Calculated properties

- InGa2N3 (space group C222): r2SCAN energy relative to the ordered I-4m2 structure 2.022 meV per atom
- KRbSeBr6 (space group P42/mmc): r2SCAN+D3(BJ) (remark: doubtful: it includes the strain energy of another functional's geometry) energy relative to the ordered I-4m2 structure -0.236 meV per atom
- In2AlAs3 (space group C2221): r2SCAN (remark: doubtful: it includes the strain energy of another functional's geometry) energy relative to the ordered I-4m2 structure -8.788 meV per atom
- Ga3PSb2 (space group C2221): B3LYP (remark: doubtful: it includes the strain energy of another functional's geometry) energy relative to the ordered I-4m2 structure -21.96 meV per atom
- In3PAs2 (space group C2221): GFN1-xTB (tight binding) energy relative to the ordered I-4m2 structure -2.951 meV per atom
- Ti3Pt3Ge2Si (space group C222): LDA (remark: doubtful: it includes the strain energy of another functional's geometry) energy relative to the ordered I-4m2 structure -0.801 meV per atom
- CaMgNH (space group Imma): LAK (remark: doubtful: it includes the strain energy of another functional's geometry) energy relative to the ordered I-4m2 structure -129.9 meV per atom
- Al3As2Sb (space group I-4m2), Imm2 order: SevenNet-l3i5 (machine-learned potential) energy relative to the ordered I-4m2 structure 0.000 meV per atom